Calculated properties

| compound | system | functional | remark | result |
|---|---|---|---|---|
| a-InGaZnO (In:Ga:Zn = 5:1:6) | Zn atom (bonded to 5 O; 3.85 Å from the defect) at an O vacancy (charge +2; the missing O was bonded to 2 In and 1 Ga; nearest metals In at 2.2 Å, Ga at 2.5 Å, Zn at 3.2 Å, Zn at 3.3 Å and In at 3.3 Å) | r2SCAN | such values missed their lab check; a learned potential made the glass; includes a lasting rearrangement of the glass | quadrupole coupling C_Q of ⁶⁷Zn 16.5 MHz; field-gradient asymmetry η 0.59 |
| amorphous InGaZnO4 (cooled at 270 K/ps) | Zn atom (bonded to 4 O; 3.85 Å from the defect) at interstitial H (charge -1; as H on metal; nearest metals Ga at 1.7 Å, Ga at 1.8 Å, Ga at 2.5 Å, In at 2.8 Å and Ga at 3.2 Å) | LAK on r²SCAN geometries | such values missed their lab check; a learned potential made the glass; usually not the lowest form at this charge; includes a lasting rearrangement of the glass | quadrupole coupling C_Q of ⁶⁷Zn -32.6 MHz |
| amorphous In-Zn-O with In:Zn = 1:3 | Zn atom (bonded to 4 O; 3.99 Å from the defect) at an O vacancy (charge +2; the missing O was bonded to 1 In and 3 Zn; nearest metals In at 2.1 Å, Zn at 2.3 Å, Zn at 2.7 Å, Zn at 3.1 Å and Zn at 3.2 Å) | HSE06 on r²SCAN geometries | such values missed their lab check; a learned potential made the glass | quadrupole coupling C_Q of ⁶⁷Zn -19.1 MHz |
| a-InGaZnO (In:Ga:Zn = 3:1:2) | Zn atom (bonded to 4 O; 3.89 Å from the defect) at an O vacancy holding one H (charge +1; as H on metal; the missing O was bonded to 1 In, 1 Ga and 2 Zn; nearest metals Ga at 1.7 Å, In at 2.2 Å, Zn at 2.9 Å, Zn at 3.0 Å and Zn at 3.0 Å) | HSE06 on r²SCAN geometries | such values missed their lab check; a learned potential made the glass; includes a lasting rearrangement of the glass | quadrupole coupling C_Q of ⁶⁷Zn 13.8 MHz |